## V9Nb2 (C2/m), at 6 GPa
r²SCAN results
a: 14.21 angstrom
b: 4.231 angstrom
lattice parameter c: 5.036 angstrom
crystallographic density Dx: 7.067 g/cm3
mean nearest-neighbor separation: 2.563 angstrom
shortest Nb–neighbor distance in the first coordination shell: 2.626 angstrom